Computed values

r2SCAN+rVV10 gives rutile TiO2 with 3 V for Ti and 1 Li for Ti in 16 formula units (lowest arrangement found, stress-free, space group P1, the ideal rutile cell's axes a ≤ b) (remark: not checked against measurements; functionals disagree on whether it's polar; the cell is polar, so this may be a frozen ferroelectric's response; undoped rutile TiO2 comes out much too soft; includes local shifts around the defects) an ionic dipole moment per unit volume from formal charges of 17.3 μC cm⁻².
r2SCAN+rVV10 predicts that anatase TiO2 with 1 Sc for Ti and 1 Cl for O in 16 formula units (lowest arrangement found, stress-free, space group Pm, the ideal anatase cell's axes a ≤ b) (remark: not checked against measurements; the cell is polar, so this may be a frozen ferroelectric's response; includes local shifts around the defects) has an ionic dipole moment per unit volume from formal charges of 5.2 μC cm⁻².
PBEsol predicts that perovskite BaTiO3 with 2 La for Ba and 2 Sc for Ti in 8 formula units (one quasi-random cell, stress-free, space group Cm, pseudocubic axes a ≤ b ≤ c) (remark: not checked against measurements; the cell is polar, so this may be a frozen ferroelectric's response; includes local shifts around the defects) has an ionic dipole moment per unit volume from formal charges of 22.8 μC cm⁻².
r2SCAN+rVV10 predicts that anatase TiO2:Gd,Ta (1 Gd and 1 Ta at Ti sites, 16-formula-unit cell) (lowest-energy config. found, stress σ = 0, s.g. P1, ideal anatase axes a ≤ b) (remark: not checked against measurements; the cell is polar, so this may be a frozen ferroelectric's response; includes local shifts around the defects) has an ionic dipole moment per unit volume from formal charges of 3.0 μC cm⁻².
LDA predicts that TiO2 in the rutile structure with In on 1 of the Ti sites and H on 1 of the interstitial sites in 16 formula units (minimum-energy configuration among those examined, no residual stress, sp. gr. P1, rutile parent-cell axes (a ≤ b)) (remark: not checked against measurements; the rutile cell can't hold a distortion that may lower it; the cell is polar, so this may be a frozen ferroelectric's response; undoped rutile TiO2 comes out much too soft; includes local shifts around the defects) has an ionic dipole moment per unit volume from formal charges of 4.3 μC cm⁻².
LDA gives perovskite BaZrO3 with 2 Na for Ba and 1 O vacancy in 8 formula units (lowest arrangement found, stress-free, space group Pmm2, pseudocubic axes a ≤ b ≤ c) (remark: not checked against measurements; the cell is polar, so this may be a frozen ferroelectric's response; its symmetry isn't settled; includes local shifts around the defects) an ionic dipole moment per unit volume from formal charges of 3.8 μC cm⁻².
r2SCAN+rVV10 gives rutile TiO2 with 2 Y for Ti and 1 W for Ti in 16 formula units (lowest arrangement found, stress-free, space group P1, the ideal rutile cell's axes a ≤ b) (remark: not checked against measurements; the rutile cell can't hold a distortion that may lower it; the cell is polar, so this may be a frozen ferroelectric's response; undoped rutile TiO2 comes out much too soft; includes local shifts around the defects) an ionic dipole moment per unit volume from formal charges of 11.6 μC cm⁻².
LDA predicts that rutile TiO2 with 1 Sr for Ti and 1 O vacancy in 12 formula units (lowest arrangement found, stress-free, space group P1, the ideal rutile cell's axes a ≤ b) (remark: not checked against measurements; the rutile cell is probably only metastable; the rutile cell is partly reconstructed; the rutile cell can't hold a distortion that may lower it; the cell is polar, so this may be a frozen ferroelectric's response; undoped rutile TiO2 comes out much too soft; includes local shifts around the defects) has an ionic dipole moment per unit volume from formal charges of 55.0 μC cm⁻².
r2SCAN+rVV10 predicts that SrTiO3 perovskite with 2 Er on Ti sites and 1 oxygen vacancy per 8 f.u. (most stable configuration found, fully relaxed, P1 symmetry, pseudocubic a ≤ b ≤ c) (remark: not checked against measurements; the cell is polar, so this may be a frozen ferroelectric's response; omits the quantum motion that keeps real SrTiO3 non-polar; includes local shifts around the defects) has an ionic dipole moment per unit volume from formal charges of 12.8 μC cm⁻².